DFT results

Bi_Sn (next to 4 S and 2 Te) in a sheet of Sn2S3Te (1 in 12) was studied in HISS, where its ionization potential equals 6.45 eV. A 2D sheet of RhTeBr (space group P3m1) (3 layers) was studied in HSE06+D3(BJ) (remark: doubtful), where its ionization potential equals 4.64 eV. Within DFT-r2SCAN, B2PAs(110) surface (space group I-42d) (11.5 Å film) is found to have an ionization potential of 5.55 eV. Within DFT-PBEsol, CaMgGe(100) surface (space group P4/nmm) (13.1 Å film) is found to have an ionization potential of 3.25 eV. Within DFT-HSE06, the (100) surface of MgZn2WN4 (space group I-42m) (7.0 Å film) is found to have an ionization potential of 6.44 eV. Within MS0, a 2D sheet of Sb6STe8 (space group Cm) (1 layer) (remark: doubtful) is found to have an ionization potential of 5.21 eV. Within DFT (LDA), Cs4KH5(11-20) surface (space group R-3m) (6.5 Å film) is found to have an ionization potential of 2.57 eV. Within optB88-vdW, a (100) film of Na4InBr5 (about 14 Å thick ({310} on the underlying cubic axes)) is found to have an ionization potential of 4.29 eV. MgAuP(11-20) surface (space group P3m1) (8.2 Å film) was studied in DFT-HSE06 (remark: doubtful: this k-mesh is coarse for a metal), where its ionization potential equals 4.54 eV. The (001) surface of RbSnCl2I (space group P21/m) (8.2 Å film) was studied in HSE12 (remark: doubtful: the cell's symmetry or starting geometry may have kept it from a lower structure), where its ionization potential equals 5.76 eV. Within optPBE-vdW, the (100) surface of In2AlNAs2 (space group I-4m2) (4.0 Å film) is found to have an ionization potential of 4.86 eV. Within r2SCAN+D4, the (110) surface of Cu2SiS3 (space group Cmc21) (10.9 Å film) is found to have an ionization potential of 5.39 eV. Within HISS+SOC, the (010) surface of Pb2Sn2HgS5 (space group Cm) (6.2 Å film) is found to have an ionization potential of 5.33 eV. Within DFT-r2SCAN, CdCo2F6(10-10) surface (space group P-31m) (9.0 Å film) is found to have an ionization potential of 5.63 eV. Within DFT (LDA), a 2D sheet of ZrSSe (space group Pmn2_1) (5 layers) (remark: doubtful: the result may owe much to the strain of another method's geometry) is found to have an ionization potential of 5.90 eV. V_Se (q = 0) (next to 2 Al and 1 Ga) in a sheet of GaAlSe3 (60-atom cell) was studied in DFT (LDA) (remark: doubtful), where its ionization potential equals 5.78 eV. Within DFT-r2SCAN, the (010) surface of BaMg2S3 (space group Immm) (7.7 Å film) is found to have an ionization potential of 4.66 eV. AgBS2(001) surface (space group C2/c) (9.2 Å film) was studied in BEEF-vdW, where its ionization potential equals 6.26 eV. RbGaP(010) surface (space group C2/m) (7.9 Å film) was studied in N12-SX, where its ionization potential equals 2.41 eV. MgAg2SiSSe3(010) surface (space group Cm) (8.1 Å film) was studied in DFT-HSE06, where its ionization potential equals 6.31 eV. A 2D sheet of ScOI (space group C2/m) (2 layers) was studied in vdW-DF3-opt2, where its ionization potential equals 5.87 eV. Within rMS-RPBEl, Ga2Al2AsSb3(010) surface (space group Cm) (6.4 Å film) is found to have an ionization potential of 4.85 eV. Na2Li2CaBi2(11-20) surface (space group R-3m) (4.9 Å film) was studied in HSE12, where its ionization potential equals 3.49 eV. Within DFT (LDA), AgBi2Se3Cl(010) surface (space group P2_1/m) (4.1 Å film) is found to have an ionization potential of 5.62 eV. Within r2SCAN+rVV10, a 2D sheet of Sn3O4 (space group P2_1/c) (1 layer) is found to have an ionization potential of 5.62 eV. MgHfNi2Bi2(110) surface (space group I-42d) (4.4 Å film) was studied in DFT-HSE06, where its ionization potential equals 4.06 eV. Zn substituting for Ga (next to 1 Ga, 1 S and 2 Te) in a sheet of Ga2TeS (1 in 16) was studied in DFT-r2SCAN (remark: doubtful), where its ionization potential equals 5.58 eV. A sheet of ZrTeS4 (space group C2/m) (2 layers) was studied in MS-B86bl, where its ionization potential equals 5.85 eV. Within rMS-RPBEl, SrZrPI(11-20) surface (space group R3m) (8.1 Å film) is found to have an ionization potential of 2.09 eV. Within LAK, the (110) surface of LiCN (space group Pnma) (10.1 Å film) is found to have an ionization potential of 7.76 eV. A 2D sheet of UO2Br was studied in DFT-r2SCAN, where its ionization potential equals 6.11 eV. Within HSE12s+SOC, GaAl4PAs4(100) surface (space group Imm2) (6.0 Å film) is found to have an ionization potential of 5.87 eV.